Computed values

With PBEsol+SOC, we obtain for GaSiTaZn in #119 (remark: doubtful: it includes the strain energy of another functional's geometry) a formation enthalpy of -0.2 eV/atom.
Calculations on C2NNbZr2 in #164 with PBEsol yield a formation enthalpy of -1.2 eV/atom.
Calculations on IrMgPtSc in #216 with LDA yield a formation enthalpy of -0.9 eV/atom.
With r2SCAN-L, we obtain for Cs5HF4 in C2/m a formation enthalpy of -2.3 eV/atom.